compound	system	theory	remark	result
(001)-oriented o-Hf₀.₅Zr₀.₅O₂ (Pca2_1) between two shorted SrVO₃(001) electrodes terminated by SrO planes	8 cation planes thick, ordered alloy, cubic perovskite SrVO3 strained to fit the film, abrupt single-domain model, polarization counted from cubic fluorite, at the interface that the polarization points away from	r²SCAN+rVV10	not checked against measurements; the electrode is strained by up to 6.8%	distance along the interface normal from the film's last cations to the 1st electrode layer 3.18 Å; Δz_buckling (first electrode layer) 0.30 Å; Bader charge summed over the near half of the electrode, per interface area 2.49 e/nm²; mean O Bader charge (outermost O sites of the film) -1.33 e; Δz_max of the film's O beyond its outermost cations 1.23 Å
short-circuited Zr(0001)/ZrO₂(001)/Zr(0001) capacitor with a polar Pca2_1 film	8 cation planes thick, hcp Zr strained to fit the film, abrupt single-domain model, polarization counted from cubic fluorite, at the interface that the polarization points toward	r²SCAN+rVV10	not checked against measurements; the electrode is strained by up to 6.2%; an electrode reconstructed; the film reconstructed here	distance along the interface normal from the film's last cations to the 1st electrode layer 2.76 Å; Δz_buckling (first electrode layer) 0.71 Å; Bader charge summed over the near half of the electrode, per interface area 5.15 e/nm²; mean O Bader charge (outermost O sites of the film) -1.42 e; Δz_max of the film's O beyond its outermost cations 1.63 Å
a shorted capacitor of polar (Pca21) HfO2 (001) between Zr-ended ZrN(111) electrodes	8 cation planes thick, rock-salt ZrN strained to fit the film, abrupt single-domain model, polarization counted from cubic fluorite, at the interface that the polarization points away from	r²SCAN+rVV10	not checked against measurements; the electrode is strained by up to 6.9%	distance along the interface normal from the film's last cations to the 1st electrode layer 2.88 Å; Δz_buckling (first electrode layer) 0.21 Å; Bader charge summed over the near half of the electrode, per interface area 6.24 e/nm²; mean O Bader charge (outermost O sites of the film) -1.41 e; Δz_max of the film's O beyond its outermost cations 1.64 Å
a shorted capacitor of wurtzite Al0.67Sc0.33N (0001) between Ti-ended TiN(111) electrodes	8 cation planes thick, ordered alloy with zigzag chains of the rarer cation, rock-salt TiN strained to fit the film, abrupt single-domain model, with 2/3 N added for each outermost cation at its top interface, polarized away from the top interface, at the interface that the polarization points away from	r²SCAN+rVV10	not checked against measurements; the electrode is strained by up to 5.6%; an electrode reconstructed	distance along the interface normal from the film's last cations to the 1st electrode layer 3.99 Å; Δz_buckling (first electrode layer) 2.69 Å; Bader charge summed over the near half of the electrode, per interface area 15.09 e/nm²; mean N Bader charge (outermost N sites of the film) -1.89 e; Δz_max of the film's N beyond its outermost cations 3.38 Å
a shorted capacitor of polar (Pca21) Hf0.5Zr0.5O2 (111) between Ru(0001) electrodes	6 cation planes thick, ordered alloy, hcp Ru strained to fit the film, abrupt single-domain model, polarization counted from cubic fluorite, with 1/4 O removed for each outermost cation at its top interface, polarized away from the top interface, at the interface that the polarization points away from	r²SCAN+rVV10	not checked against measurements	distance along the interface normal from the film's last cations to the 1st electrode layer 2.73 Å; Δz_buckling (first electrode layer) 0.13 Å; Bader charge summed over the near half of the electrode, per interface area -0.54 e/nm²; mean O Bader charge (outermost O sites of the film) -1.26 e; Δz_max of the film's O beyond its outermost cations 0.73 Å
RhAl(001)/KNbO₃(001)/RhAl(001) capacitor (P4mm film, Rh-terminated electrodes) under short-circuit boundary conditions	17 cation planes thick, ending in NbO2, CsCl-type RhAl strained to fit the film, abrupt single-domain model, at the interface that the polarization points away from	r²SCAN+rVV10	not checked against measurements; the electrode is strained by up to 5.6%	distance along the interface normal from the film's last cations to the 1st electrode layer 2.19 Å; Δz_buckling (first electrode layer) 0.00 Å; Bader charge summed over the near half of the electrode, per interface area 0.19 e/nm²; mean O Bader charge (outermost O sites of the film) -1.18 e; Δz_max of the film's O beyond its outermost cations 0.07 Å
short-circuited Pt/PbTiO₃/Pt heterostructure (tetragonal P4mm film, all layers (001)-oriented)	17 cation planes thick, ending in PbO, fcc Pt strained to fit the film, abrupt single-domain model, at the interface that the polarization points toward	r²SCAN+rVV10	not checked against measurements	distance along the interface normal from the film's last cations to the 1st electrode layer 2.69 Å; Δz_buckling (first electrode layer) 0.06 Å; Bader charge summed over the near half of the electrode, per interface area -2.10 e/nm²; mean O Bader charge (outermost O sites of the film) -1.16 e; Δz_max of the film's O beyond its outermost cations -0.47 Å
short-circuited Mo(110)/Hf₀.₅Zr₀.₅O₂(001)/Mo(110) capacitor with a polar Pca2_1 film	8 cation planes thick, ordered alloy, bcc Mo strained to fit the film, abrupt single-domain model, polarization counted from cubic fluorite, with 1/2 H added for each outermost cation at its top interface, polarized away from the top interface, at the interface that the polarization points toward	r²SCAN+rVV10	not checked against measurements; the film reconstructed here	distance along the interface normal from the film's last cations to the 1st electrode layer 2.57 Å; Δz_buckling (first electrode layer) 0.29 Å; Bader charge summed over the near half of the electrode, per interface area 0.35 e/nm²; mean O Bader charge (outermost O sites of the film) -1.26 e; Δz_max of the film's O beyond its outermost cations 1.10 Å
a shorted capacitor of tetragonal (P4mm) BaTiO3 (001) between RuO2-ended SrRuO3(001) electrodes	17 cation planes thick, ending in BaO, cubic perovskite SrRuO3 strained to fit the film, abrupt single-domain model, at the interface that the polarization points toward	r²SCAN+rVV10	not checked against measurements	distance along the interface normal from the film's last cations to the 1st electrode layer 1.98 Å; Δz_buckling (first electrode layer) 0.03 Å; Bader charge summed over the near half of the electrode, per interface area -1.78 e/nm²; mean O Bader charge (outermost O sites of the film) -1.19 e; Δz_max of the film's O beyond its outermost cations -0.10 Å
CoAl(110)/wz-GaN(0001)/CoAl(110) stack in short circuit	8 cation planes thick, CsCl-type CoAl strained to fit the film, abrupt single-domain model, at the interface that the polarization points away from	r²SCAN+rVV10	not checked against measurements	distance along the interface normal from the film's last cations to the 1st electrode layer 2.58 Å; Δz_buckling (first electrode layer) 0.31 Å; Bader charge summed over the near half of the electrode, per interface area 5.87 e/nm²; mean N Bader charge (outermost N sites of the film) -1.68 e; Δz_max of the film's N beyond its outermost cations 0.77 Å
a shorted capacitor of polar (Pca21) Hf0.5Zr0.5O2 (001) between Ti-ended TiC(111) electrodes	8 cation planes thick, ordered alloy, rock-salt TiC strained to fit the film, abrupt single-domain model, polarization counted from cubic fluorite, at the interface that the polarization points toward	r²SCAN+rVV10	not checked against measurements; the film became distorted at an interface; the film reconstructed here	distance along the interface normal from the film's last cations to the 1st electrode layer 2.70 Å; Δz_buckling (first electrode layer) 0.13 Å; Bader charge summed over the near half of the electrode, per interface area 5.89 e/nm²; mean O Bader charge (outermost O sites of the film) -1.39 e; Δz_max of the film's O beyond its outermost cations 1.56 Å
W(110)/w-AlN(0001)/W(110) capacitor in short circuit	6 cation planes thick, bcc W strained to fit the film, abrupt single-domain model, at the interface that the polarization points away from	r²SCAN+rVV10	not checked against measurements	distance along the interface normal from the film's last cations to the 1st electrode layer 2.62 Å; Δz_buckling (first electrode layer) 0.05 Å; Bader charge summed over the near half of the electrode, per interface area 4.15 e/nm²; mean N Bader charge (outermost N sites of the film) -2.16 e; Δz_max of the film's N beyond its outermost cations 0.74 Å
a shorted capacitor of polar (Pca21) Hf0.5Zr0.5O2 (001) between Ti-ended TiN(111) electrodes	8 cation planes thick, ordered alloy, rock-salt TiN strained to fit the film, abrupt single-domain model, polarization counted from cubic fluorite, with 1/6 O added for each outermost cation at its top interface, polarized toward the top interface, at the interface that the polarization points toward	r²SCAN+rVV10	not checked against measurements; the film reconstructed here	distance along the interface normal from the film's last cations to the 1st electrode layer 2.69 Å; Δz_buckling (first electrode layer) 0.16 Å; Bader charge summed over the near half of the electrode, per interface area 7.26 e/nm²; mean O Bader charge (outermost O sites of the film) -1.40 e; Δz_max of the film's O beyond its outermost cations 1.53 Å
short-circuited Cu/PbZr₀.₅Ti₀.₅O₃/Cu heterostructure (tetragonal P4mm film, all layers (001)-oriented)	17 cation planes thick, ending in (Zr,Ti)O2, ordered alloy, fcc Cu strained to fit the film, abrupt single-domain model, at the interface that the polarization points toward	r²SCAN+rVV10	not checked against measurements	distance along the interface normal from the film's last cations to the 1st electrode layer 2.36 Å; Δz_buckling (first electrode layer) 0.31 Å; Bader charge summed over the near half of the electrode, per interface area -1.40 e/nm²; mean O Bader charge (outermost O sites of the film) -1.27 e; Δz_max of the film's O beyond its outermost cations -0.29 Å
Rh(110)/w-AlN(0001)/Rh(110) capacitor in short circuit	8 cation planes thick, fcc Rh strained to fit the film, abrupt single-domain model, at the interface that the polarization points toward	r²SCAN+rVV10	not checked against measurements	distance along the interface normal from the film's last cations to the 1st electrode layer 1.90 Å; Δz_buckling (first electrode layer) 0.17 Å; Bader charge summed over the near half of the electrode, per interface area -6.23 e/nm²; mean N Bader charge (outermost N sites of the film) -2.32 e; Δz_max of the film's N beyond its outermost cations -0.54 Å
a shorted capacitor of polar (Pca21) Hf0.5Zr0.5O2 (001) between W(110) electrodes	8 cation planes thick, ordered alloy, bcc W strained to fit the film, abrupt single-domain model, polarization counted from cubic fluorite, with Y in place of all the outermost cations and 1/2 O removed for each outermost cation at its top interface, polarized toward the top interface, at the interface that the polarization points toward	r²SCAN+rVV10	not checked against measurements; the film reconstructed here	distance along the interface normal from the film's last cations to the 1st electrode layer 2.79 Å; Δz_buckling (first electrode layer) 0.39 Å; Bader charge summed over the near half of the electrode, per interface area -1.43 e/nm²; mean O Bader charge (outermost O sites of the film) -1.31 e; Δz_max of the film's O beyond its outermost cations 1.37 Å
FE KNbO₃ (tetragonal, P4mm, (001) orientation) contacted on both sides by TiC(001) electrodes shorted together	17 cation planes thick, ending in NbO2, rock-salt TiC strained to fit the film, abrupt single-domain model, at the interface that the polarization points away from	r²SCAN+rVV10	not checked against measurements; the electrode is strained by up to 8.1%	distance along the interface normal from the film's last cations to the 1st electrode layer 2.35 Å; Δz_buckling (first electrode layer) 0.24 Å; Bader charge summed over the near half of the electrode, per interface area 0.89 e/nm²; mean O Bader charge (outermost O sites of the film) -1.25 e; Δz_max of the film's O beyond its outermost cations 0.16 Å
a shorted capacitor of wurtzite GaN (0001) between Zr(0001) electrodes	8 cation planes thick, hcp Zr strained to fit the film, single domain, at the interface that the polarization points toward	r²SCAN+rVV10	not checked against measurements; an electrode reconstructed; an interface reacted; the film reconstructed here	distance along the interface normal from the film's last cations to the 1st electrode layer 2.29 Å; Δz_buckling (first electrode layer) 0.00 Å; Bader charge summed over the near half of the electrode, per interface area 27.96 e/nm²; mean N Bader charge (outermost N sites of the film) -1.92 e; Δz_max of the film's N beyond its outermost cations 3.57 Å
short-circuited Al(111)/Hf₀.₅Zr₀.₅O₂(001)/Al(111) capacitor with a polar Pca2_1 film	8 cation planes thick, ordered alloy, fcc Al strained to fit the film, abrupt single-domain model, polarization counted from cubic fluorite, at the interface that the polarization points away from	r²SCAN+rVV10	not checked against measurements; the electrode is strained by up to 6.9%	distance along the interface normal from the film's last cations to the 1st electrode layer 3.12 Å; Δz_buckling (first electrode layer) 0.22 Å; Bader charge summed over the near half of the electrode, per interface area 3.82 e/nm²; mean O Bader charge (outermost O sites of the film) -1.47 e; Δz_max of the film's O beyond its outermost cations 1.23 Å
a shorted capacitor of polar (Pca21) HfO2 (001) between Nb(110) electrodes	8 cation planes thick, bcc Nb strained to fit the film, abrupt single-domain model, polarization counted from cubic fluorite, at the interface that the polarization points away from	r²SCAN+rVV10	not checked against measurements	distance along the interface normal from the film's last cations to the 1st electrode layer 2.92 Å; Δz_buckling (first electrode layer) 0.29 Å; Bader charge summed over the near half of the electrode, per interface area 4.81 e/nm²; mean O Bader charge (outermost O sites of the film) -1.34 e; Δz_max of the film's O beyond its outermost cations 1.70 Å
a shorted capacitor of wurtzite Al0.67Sc0.33N (0001) between Pt(111) electrodes	8 cation planes thick, ordered alloy with zigzag chains of the rarer cation, fcc Pt strained to fit the film, abrupt single-domain model, with 1/3 N removed and 1/3 O added for each outermost cation at its top interface, polarized away from the top interface, at the interface that the polarization points away from	r²SCAN+rVV10	not checked against measurements	distance along the interface normal from the film's last cations to the 1st electrode layer 2.69 Å; Δz_buckling (first electrode layer) 0.27 Å; Bader charge summed over the near half of the electrode, per interface area -0.35 e/nm²; mean N Bader charge (outermost N sites of the film) -1.83 e; mean O Bader charge (outermost O sites of the film) -1.61 e; Δz_max of the film's N beyond its outermost cations 0.52 Å
shorted capacitor of (0001)-oriented wurtzite-type AlN with (001)-oriented, LaO-terminated LaNiO₃ electrodes	8 cation planes thick, cubic perovskite LaNiO3 strained to fit the film, abrupt single-domain model, at the interface that the polarization points toward	r²SCAN+rVV10	not checked against measurements; an electrode reconstructed	distance along the interface normal from the film's last cations to the 1st electrode layer 2.68 Å; Δz_buckling (first electrode layer) 1.53 Å; Bader charge summed over the near half of the electrode, per interface area -4.35 e/nm²; mean N Bader charge (outermost N sites of the film) -2.40 e; Δz_max of the film's N beyond its outermost cations -0.36 Å
zero-bias junction of w-GaN(0001) with Si-terminated NiSi₂(111) on both sides	8 cation planes thick, fluorite-type NiSi2 strained to fit the film, abrupt single-domain model, at the interface that the polarization points toward	r²SCAN+rVV10	not checked against measurements	distance along the interface normal from the film's last cations to the 1st electrode layer 2.25 Å; Δz_buckling (first electrode layer) 0.02 Å; Bader charge summed over the near half of the electrode, per interface area -1.32 e/nm²; mean N Bader charge (outermost N sites of the film) -1.58 e; Δz_max of the film's N beyond its outermost cations -0.67 Å
short-circuited Al(111)/HfO₂(001)/Al(111) capacitor with a polar Pca2_1 film	8 cation planes thick, fcc Al strained to fit the film, abrupt single-domain model, polarization counted from cubic fluorite, at the interface that the polarization points away from	r²SCAN+rVV10	not checked against measurements; the electrode is strained by up to 7.3%	distance along the interface normal from the film's last cations to the 1st electrode layer 3.12 Å; Δz_buckling (first electrode layer) 0.22 Å; Bader charge summed over the near half of the electrode, per interface area 3.83 e/nm²; mean O Bader charge (outermost O sites of the film) -1.46 e; Δz_max of the film's O beyond its outermost cations 1.23 Å